Simulation summary

## monoclinic Na2CoSnO4 in #10, Bi atom occupying a Sn lattice site (Bi_Sn), 1 out of 4
r2SCAN+rVV10 results
substitution energy: 2.85 eV